Computed values

formula, symmetry, system, method, result
rhombohedral ordered AlAs0.5Sb0.5, R-3m, "tin replacing antimony, sublattice concentration 1/13", r2SCAN, lattice parameter along the a axis 3.795 Å; lattice parameter c 19.97 Å; average distance from the dopant site to its 6 nearest neighbors 2.933 Å; relative change in volume per atom 0.162 %
Ga3Al2As2Sb3, I-4m2, -, r2SCAN, hole effective mass m_h* harmonically averaged over directions 0.119 mₑ